Computed values

According to DFT (LDA), Hf substituting for Zr in Zr2Ir2NiCuAl2 (P-4m2) (12.5% Hf) has a density of states within about 0.4 eV of the Fermi energy of 0.627 states/eV per atom.
According to DFT (r2SCAN), La5PdCu2 (Fmmm) has an a of 10.40 angstrom, a unit cell dimension b of 10.40 angstrom and a lattice constant c of 16.32 angstrom.
According to hybrid DFT (HSE06), tin-site silver (6-fold site) in Sn3As2Se6 (P-3) (1 in 9) has a calculated widest DOS gap near the Fermi level EF of 0.907 eV and a calculated energy gap between occupied and unoccupied states of 0.000 eV.
At the DFT (PBEsol) level, ZrCu2Ga (Fm-3m) shows an elastic stiffness c44 of 58.00 GPa, a Poisson's ratio (Voigt–Reuss–Hill average) of 0.370, a longitudinal sound speed in the polycrystalline material of 4.915 km/s, a transverse wave speed cT in a polycrystalline solid of 2.234 km/s and a Debye temperature (elastic) of 307.4 K.
At the DFT (r2SCAN) level, V4N (Pm-3m) shows a volume of 12 Å^3/atom.
At the hybrid DFT (HSE06) level, PtNi2Ag3O6 (C2/m) shows a largest local spin magnetic moment μ_spin of 1.502 μ_B.
According to DFT (r2SCAN), indium-site gallium in HfRuRhIn (F-43m) (1 in 8) has a density of states within about 0.4 eV of the Fermi energy of 0.171 states/eV per atom.
According to DFT (PBEsol), cadmium-site indium in Pb2CdSn3S6 (P-1) (1 in 4) has an a of 4.092 angstrom, a unit cell dimension b of 8.184 angstrom, a lattice constant c of 9.096 angstrom, an average distance from the dopant site to its 6 nearest neighbors of 2.771 angstrom and a per-atom volume change ΔV/V0 of -0.190 %.